Task: estimate the r²SCAN result for tetragonal IrRbCsCl4Br2 (I-4m2) (remark: without LO-TO splitting).
Answer: highest zone-center phonon frequency 308 cm⁻¹

Task: estimate the SevenNet-0+D3(BJ) (machine-learned potential) result for trigonal ZnLiNaTe2 (P3m1) (remark: without LO-TO splitting).
Answer: highest zone-center phonon frequency 290 cm⁻¹

Q: What does MACE-MPA-0 (machine-learned potential) give for orthorhombic SnPbMg2Se4 (Pmm2) (remark: without LO-TO splitting)?
A: The highest zone-center phonon frequency is 216 cm⁻¹.

Task: estimate the PET-OMat-S (machine-learned potential) result for triclinic VFeSb2O8F2 (P-1) (remark: without LO-TO splitting).
Answer: highest zone-center phonon frequency 845 cm⁻¹

Task: estimate the PET-MAD-S 1.6 (machine-learned potential) result for monoclinic InKPo (P21/m) (remark: without LO-TO splitting).
Answer: highest zone-center phonon frequency 170 cm⁻¹

Q: What does PET-OMat-S (machine-learned potential) give for FeGe2 (C2/m) (remark: without LO-TO splitting)?
A: The highest zone-center phonon frequency is 323 cm⁻¹.

Task: estimate the PBEsol result for Pd3Ni3GeSi5 (P4mm) (remark: without LO-TO splitting).
Answer: highest zone-center phonon frequency 409 cm⁻¹

Task: estimate the PBEsol result for monoclinic IrGe (C2/m) (remark: without LO-TO splitting).
Answer: highest zone-center phonon frequency 295 cm⁻¹

Task: estimate the PBEsol result for trigonal Mo5Nb (P-3m1) (remark: without LO-TO splitting).
Answer: highest zone-center phonon frequency 257 cm⁻¹

Task: estimate the CHGNet 0.3.0 (machine-learned potential) result for orthorhombic CoPuC2 (Amm2) (+2.25% biaxial strain in the (001) plane, other dimensions held) (remark: without LO-TO splitting).
Answer: highest zone-center phonon frequency 1060 cm⁻¹

Task: estimate the PBEsol result for orthorhombic ordered Mg0.25Zn0.75Se0.5Te0.5 (Cmmm) (remark: without LO-TO splitting).
Answer: highest zone-center phonon frequency 246 cm⁻¹

Q: What does PBEsol give for NaAg2ScCl6 (R3) (remark: without LO-TO splitting)?
A: The highest zone-center phonon frequency is 285 cm⁻¹.

Task: estimate the PBEsol result for orthorhombic FeTaSc2 (Imm2) (remark: without LO-TO splitting).
Answer: highest zone-center phonon frequency 262 cm⁻¹

Task: estimate the PET-OMat-S+D3(BJ) (machine-learned potential) result for trigonal In3As2Sb (P31m) (remark: without LO-TO splitting).
Answer: highest zone-center phonon frequency 218 cm⁻¹

Q: What does PBEsol give for tetragonal AgZr4Hf (P4/mmm) (remark: without LO-TO splitting)?
A: The highest zone-center phonon frequency is 186 cm⁻¹.

Q: What does LDA give for tetragonal Fe7Si (I4/mmm) (remark: without LO-TO splitting)?
A: The highest zone-center phonon frequency is 367 cm⁻¹.

Task: estimate the PET-OMat-S (machine-learned potential) result for ZnCu2Ag (P4/mmm) (remark: without LO-TO splitting).
Answer: highest zone-center phonon frequency 203 cm⁻¹

Q: What does PET-OMat-S (machine-learned potential) give for HfMnAu6 (C2/m) (remark: without LO-TO splitting)?
A: The highest zone-center phonon frequency is 151 cm⁻¹.

Q: What does r²SCAN give for rhombohedral hexalithium uranate (Li6UO6) (R-3m) (+3% biaxial strain in the (0001) plane, other dimensions held) (remark: without LO-TO splitting)?
A: The highest zone-center phonon frequency is 693 cm⁻¹.

Q: What does PBEsol give for rhombohedral ordered NaCdP0.5Sb0.5 (R3m) (remark: without LO-TO splitting)?
A: The highest zone-center phonon frequency is 262 cm⁻¹.

Q: What does PET-OMat-S (machine-learned potential) give for tetragonal CuPtO4 (I41md) (remark: without LO-TO splitting)?
A: The highest zone-center phonon frequency is 686 cm⁻¹.

Task: estimate the PBEsol result for tetragonal V3Zr (P4/nmm) (remark: without LO-TO splitting).
Answer: highest zone-center phonon frequency 279 cm⁻¹

Task: estimate the SevenNet-0 (machine-learned potential) result for trigonal NiCoRu (P3m1) (remark: without LO-TO splitting).
Answer: highest zone-center phonon frequency 276 cm⁻¹

Task: estimate the PET-OMAD-S (machine-learned potential) result for Mg3CdZn2S6 (Cm) (remark: without LO-TO splitting).
Answer: highest zone-center phonon frequency 361 cm⁻¹